Computed values

a bilayer of α-In2Se3-type Al2Te3 (fourfold side down) in AbBcA CaAbC stacking, sites lettered from the bottom, anions in capitals
functional: optB86b-vdW
remark: not checked against measurements; rough, as the gap is nearly or fully closed; sensitive to the choice of valence shells
energy relative to AbBcA BcCaB stacking: 8.84 meV per unit cell
interlayer spacing between the facing atomic planes: 3.466 Å